First-principles data

- magnesium tin nitride (MgSnN2) (space group I-42d), Sn on the Mg site (SnMg), in equilibrium with the phases into which the crystal would decompose: r²SCAN with HSE06 band edges (remark: further charges may be stable) formation energy with Fermi level at valence band top (charge +1) -0.60 eV
- Ta9VO25 (space group I-4), Si on V's site, in the growth that favours it most: r²SCAN with HSE06 band edges (remark: further charges may be stable) formation energy with Fermi level at valence band top (charge 0) 1.40 eV, formation energy with Fermi level at valence band top (charge -1) 2.37 eV
- Tb3ONSe2 (space group C2/m), Se vacancy, site 4i at 0.37 0 0.53, in the growth that favours it most: r²SCAN with HSE06 band edges (remark: further charges may be stable) formation energy with Fermi level at valence band top (charge +1) -0.45 eV
- Hf2ON2 (space group I4/mmm), N vacancy (VN), in the growth that favours it most: r²SCAN with HSE06 band edges (remark: further charges may be stable) formation energy with Fermi level at valence band top (charge +2) -0.83 eV, formation energy with Fermi level at valence band top (charge +1) 0.30 eV
- corundum-type indium oxide, Sn-on-In substitution (SnIn), in the growth that favours it most: r²SCAN with HSE06 band edges (remark: further charges may be stable; Its formation energy is below zero at every Fermi level, so either the crystal takes up this defect in bulk, or a competing phase that would limit it isn't listed) formation energy with Fermi level at valence band top (charge +1) -3.15 eV, formation energy with Fermi level at valence band top (charge 0) -0.43 eV
- Sr7GeN6 (space group Pbcn), interstitial Ge (Ge_{i}), in equilibrium with the phases into which the crystal would decompose: r²SCAN with HSE06 band edges formation energy with Fermi level at valence band top (charge +4) -0.75 eV, formation energy with Fermi level at valence band top (charge +3) 0.32 eV, formation energy with Fermi level at valence band top (charge +2) 0.33 eV
- BaSr2O3 (space group P-3m1), Ni-on-Sr substitution (NiSr), in the growth that favours it most: r²SCAN with HSE06 band edges formation energy with Fermi level at valence band top (charge +2) 0.96 eV, formation energy with Fermi level at valence band top (charge +1) 0.79 eV
- MgZn2N2 (space group P-3m1), Al-on-Zn substitution (AlZn), in equilibrium with the phases into which the crystal would decompose: r²SCAN with HSE06 band edges formation energy with Fermi level at valence band top (charge +1) -0.58 eV